Simulation summary

beta-SrHN
functional: LDA
remark: doubtful: it includes the strain energy of another functional's geometry
energy of formation: -1.2 eV/atom

Mg5Ga4Al4 (space group I4/m)
functional: SevenNet-l3i5 (machine-learned potential)
energy of formation: -0.1 eV/atom

PtSbSe (space group No. 31)
functional: MACE-MPA-0 (machine-learned potential)
energy of formation: -0.4 eV/atom

ScPdIn2 (space group No. 63)
functional: MACE-MPA-0 (machine-learned potential)
energy of formation: -0.5 eV/atom